First-principles data

When Ni at the Σ5 (310)[001] symmetric tilt grain boundary in fcc Cu (substituting for Cu, 2.47 solute atoms per nm²) is calculated with r²SCAN (remark: the solute's site lies off the boundary plane), the shortest Ni-Cu distance is 2.42 Å, the Bader charge of the Ni solute is -0.08 e and the expansion normal to the boundary, relative to the clean one is -0.01 Å.